InGa2AsSb2 [P3m1], point defect Sn_Sb (next to 1 Ga and 3 In), sublattice concentration 1/8 by r2SCAN => electronic DOS in a window of about ±0.4 eV centered on the Fermi energy 0.110 states/eV per atom
AgCu2 [P-3m1], (11-20) surface, 5.4 Å film by r2SCAN (remark: doubtful: the k-mesh, or the interpolation on it, may be too coarse) => electronic DOS in a window of about ±0.2 eV centered on the Fermi energy 0.333 states/eV per atom
BaSrPtGe(11-20) surface [R3m], film thickness 11.0 Å by r2SCAN => surface energy σ 0.6 J/m2
cuprite (Cu2O), (311) facet, film thickness 6.4 Å by vdW-DF2 => CBM depth below vacuum 4.7 eV; vs measured: Cu2O (cuprite, Pn-3m): electron affinity = 3.1 eV (300 K, approximate)
LiZnPO4 [I-4], point defect Sn_P, sublattice concentration 1/5 by HSE06 => theoretical maximum gap around the Fermi energy 4.178 eV, theoretical electronic gap between occupied and empty levels 0.219 eV, net spin magnetisation per cell 1 Bohr magnetons, largest on-site spin moment 0.211 Bohr magnetons
BaMgZnGa2 [I-4m2], point defect Al_Ga, dopant: Al, 25% by PBEsol => electronic DOS in a window of about ±0.4 eV centered on the Fermi energy 0.507 states/eV per atom
α-MoO3, point defect Fe_Mo, dopant: Fe, 25% by r2SCAN+rVV10 => lattice parameter along the a axis 13.31 Å, unit-cell parameter b 3.644 Å, lattice parameter c 3.962 Å, mean dopant-site bond length (CN = 4) 1.738 Å, change in cell volume per atom -2.861 %
TlFeS2 [C2/m] by HSE06 (remark: not the ground state; doubtful) => electronic DOS in a window of about ±0.2 eV centered on the Fermi energy 0.314 states/eV per atom